Computed values

* InGa2Al2As5 (Imm2): GGA-PBE electron band mass 0.04 m_e
* In3AlO6 (R3): mBJ electron band mass 0.30 m_e